First-principles data

* SrY2Si2 (No. 99), -1% uniaxial strain along [001]: SevenNet-0 (machine-learned potential) (remark: doubtful: it relaxed to a cell whose proportions differ from the given one's by over 8%) volume 36.0 Å^3/atom
* Mn5Co4Ni (No. 123): revTPSS (remark: doubtful: it includes the strain energy of another functional's geometry) E_f -0.07 eV/atom
* Ni2Ge (No. 194), at 4.5 GPa: r2SCAN volume 11.3 Å^3/atom
* IrAl3 (Pmm2): r2SCAN+rVV10 calculated band gap 0.00 eV